Calculated properties

We ran PBEsol+D3(BJ) on InGa2Al2P3Sb2 (space group C2) (remark: doubtful: it includes the strain energy of another functional's geometry) and found that its energy of mixing from In3Al2P3Sb2 and Ga3Al2P3Sb2 in the Imm2 structure is 2.853 meV/atom.